{"formula": "4H-SiC", "sg": "P63mc", "case": "Mg on Si's site next to N on C's site, 4H polytype, charge 0, spin 1/2, on the hexagonal site of C and the quasi-cubic site of Si, about C1 symmetry, nucleus: C with 4 Si at 1.88 to 1.90 Å, 2.88 Å from the atom with the most spin, the higher in isotropic coupling's size of 2 such", "xc": "PBEsol on HSE06 geometries", "isotropic ¹³C hyperfine coupling a [MHz]": 8.40, "axial ¹³C hyperfine coupling b (A∥ = a + 2b) [MHz]": 6.49, "net spin on the atom (in its Voronoi cell) [electrons]": 0.060}
{"formula": "cubic carbon", "sg": "Fd-3m", "case": "substitutional vanadium, charge 0, spin 1/2, about D2d symmetry, nucleus: C with 4 C at 1.54 to 1.56 Å, 2.96 Å from the atom with the most spin, mean of 8 alike", "xc": "HSE", "isotropic ¹³C hyperfine coupling a [MHz]": 0.09, "axial ¹³C hyperfine coupling b (A∥ = a + 2b) [MHz]": 0.82, "net spin on the atom (in its Voronoi cell) [electrons]": 0.001, "net p spin on the atom (in its PAW sphere) [electrons]": -0.001}